## a-GaZnO (Ga:Zn = 1:5), Zn atom (neighbours O at 1.92, 1.99 and 2.03 Å; H at 1.71 Å; nearest metal Zn at 2.93 Å; 1.71 Å from the defect) at an O vacancy holding one H (charge 0; as H on metal; the missing O was bonded to 5 Zn; nearest metals Zn at 2.0 Å, Zn at 2.2 Å, Zn at 2.2 Å, Zn at 2.4 Å and Zn at 2.5 Å)
r2SCAN meta-GGA results
remark: not checked against measurements; a learned potential made the glass; it may ionize in a larger cell; the isotropic part lacks core polarization; this form is never the stable one in HSE06
⁶⁷Zn Fermi contact coupling constant: 13.9 MHz
smallest-magnitude ⁶⁷Zn A-tensor principal component: 12.5 MHz
principal ⁶⁷Zn hyperfine coupling constant of intermediate magnitude: 12.6 MHz
⁶⁷Zn hyperfine coupling A_zz (largest-magnitude principal value): 16.5 MHz